Compound	Symmetry	Case	Theory	net atomic charge of Au from Bader analysis, lowest-energy state [e]	μ(Au) in the lowest-energy state [μB]	Ground-state relaxation volume [Å³]	Nearest gold-titanium separation in the lowest-energy state [Å]	Nearest gold-aluminum separation in the lowest-energy state [Å]
Ti2AlN	P63/mmc	Au migration by the vacancy mechanism, on Al's site, paired with a vacancy of Al	DFT-r2SCAN	-2.15	0.02	1.5	2.84	2.89